| Compound | Space group | System | Method | Result |
|---|---|---|---|---|
| ZrVN2 | No. 164 | neutral C in an interstitial position (C_i), 36-atom supercell, -4.5% in-plane biaxial strain, (0001)-oriented in the ordered crystal's frame, pure-element reservoirs | SevenNet-0 (machine-learned potential) | defect formation enthalpy ΔHf 3.7 eV |
| HgZn3Te2Se2 | No. 8 | - | HSE06@PBE | calculated energy band gap 1.0 eV |